Task: estimate the r2SCAN+rVV10 result for tetragonal KBaYWO6 [#131].
Answer: modulus of elasticity in shear 87 GPa and tensile modulus 220 GPa